With GGA-PBE, we obtain for Fe13Mn3 (space group P4/mmm) a ρ of 8.218 g/cm3, an avg. NN distance r_NN of 2.440 Å, a lattice parameter a of 5.666 Å, a c lattice constant of 5.608 Å and an average Mn-site bond length (8 nearest neighbors) of 2.442 Å.